{"compound": "CaYCuSeS2", "space_group": "Cmcm", "system": "electrons", "method": "HSE06 with spin–orbit coupling", "Seebeck coefficient at 900 K (doping 1e+18 per cm³) [μV/K]": -611, "Seebeck coefficient at 900 K (doping 1e+19 per cm³) [μV/K]": -414, "Seebeck coefficient at 900 K (doping 1e+20 per cm³) [μV/K]": -222, "Seebeck coefficient at 900 K (doping 1e+21 per cm³) [μV/K]": -74}
{"compound": "cubic ordered Ga₀.₈₇₅Al₀.₁₂₅Sb", "space_group": "F-43m", "method": "r²SCAN+rVV10 and r²SCAN", "remark": "signs depend on the cell's orientation", "piezoelectric stress coefficient (e14) [C/m²]": 0.20}
{"compound": "tetragonal YB₄ (yttrium tetraboride)", "space_group": "P4/mbm", "method": "DFT (r2SCAN)", "plasma energy (a) [eV]": 2.9, "plasma energy (c) [eV]": 4.2}
{"compound": "thortveitite-type yttrium disilicate", "system": "Y 3d5/2 photoelectron line", "method": "hybrid DFT (HSE06)", "binding energy from the valence band top [eV]": 153.53}